crystal; space group; system; method; remark; ω_max(Γ) [cm⁻¹]
intermetallic CuAu₂Zn; I4̄m2; -; MACE-MPA-0 (machine-learned potential); without LO-TO splitting; 146
sodium indium gallium selenide (Na₂InGaSe₄); I4̄; at 0.5 GPa; hybrid DFT (HSE06); without LO-TO splitting; 252
mercury oxide; P3₂21; +4.5% biaxial strain in the (11-20) plane, other dimensions held; BLYP+D3(BJ); without LO-TO splitting; 568
Sb2ScAlO6; R3m; +2.25% shear strain between [1-100] and [0001]; DFT (r2SCAN); without LO-TO splitting; 761
intermetallic Nb₂MoAu; Fm3̄m; -; hybrid DFT (HSE06); without LO-TO splitting; 213
NaTlCdSe2; C2/m; on the lattice of NaTlCdTe2; DFT (r2SCAN); without LO-TO splitting; 158
rubidium silver gold telluride (Rb₂AgAuTe₂); P6̄m2; -; MACE-MPA-0 (machine-learned potential); without LO-TO splitting; 142
Hf3SnSe6Te2; P2/m; -; rVV10; without LO-TO splitting; 199
CaPdAs₂O₆; R3; -; DFT-PBEsol; without LO-TO splitting; 745
potassium mercury telluride (K₂HgTe); Fm3̄m; -; PET-OMat-S (machine-learned potential); without LO-TO splitting; 107
cesium lithium phosphide (Cs₃Li₃P₂); R3̄m; -; hybrid DFT (HSE06); without LO-TO splitting; 524
Ba2SnPbO6; C2/m; -; DFT (r2SCAN); without LO-TO splitting; 691
TiFeCoSi; F-43m; -; DFT-PBEsol; without LO-TO splitting; 336
K₄H₂ClBr; P2/m; -; PBEsol+D3; without LO-TO splitting; 617
HfZr2C3; P3m1; +1.6% biaxial strain in the (0001) plane, other dimensions held; SevenNet-l3i5 (machine-learned potential); without LO-TO splitting; 561
wurtzite-derived Mg₂PN₃; -; -; DFT-PBEsol; without LO-TO splitting; 985
ruthenium sesquisilicide; P6₃/mmc; -; DFT-PBEsol; without LO-TO splitting; 390
BaHOBr; P63mc; -; DFT-PBEsol; without LO-TO splitting; 3612
GeAs₂Te₄; R3̄m; -; DFT (LDA); without LO-TO splitting; 199
calcium bismuth oxide (CaBi₂O₄); C2/m; -; DFT (r2SCAN); without LO-TO splitting; 517
scandium thallium tin bromide (ScTlSnBr₆); P312; -; DFT-PBEsol; without LO-TO splitting; 228
Cu₂CdIn₂Se₃S₂; Cm; -; PET-OMAD-S (machine-learned potential); without LO-TO splitting; 316
calcium aluminum oxide (Ca₂AlO₄); I4/mmm; -; DFT-PBEsol; without LO-TO splitting; 759
Mg₄SSeTe₂; Cm; -; DFT-PBEsol; without LO-TO splitting; 334
indium gallium antimonide (In₄GaSb₅); Imm2; -; DFT (r2SCAN); without LO-TO splitting; 202
VSnS₂Se₂; P3̄m1; +1% biaxial strain in the (0001) plane; rVV10; without LO-TO splitting; 335
sodium lithium tantalum sulfide (NaLiTa₂S₄); P3̄m1; -; optB88-vdW; without LO-TO splitting; 445
OsIr7; Fm-3m; -; SevenNet-0 (machine-learned potential); without LO-TO splitting; 108
RhO₂F₆; P1̄; at 8 GPa; MACE-MPA-0+D3(BJ) (machine-learned potential); without LO-TO splitting; 1704
ruthenium nickel germanide (RuNiGe₂); Fm3̄m; -; PET-OMat-S (machine-learned potential); without LO-TO splitting; 175
intermetallic Pd₇Pb; I4/mmm; -; DFT-PBEsol; without LO-TO splitting; 211
intermetallic CoPdNi₄; P3m1; +2.4% uniaxial strain along [11-20], other dimensions held; DFT-PBEsol; without LO-TO splitting; 289